First-principles data

compound	case	theory	energy relative to the unstrained structure [meV/atom]	uniaxial stress (tension positive) [GPa]
β-tin(IV) nitride	-1.5% uniaxial strain parallel to [0001]	PET-MAD-S 1.6 (machine-learned potential)	2.700	-3.401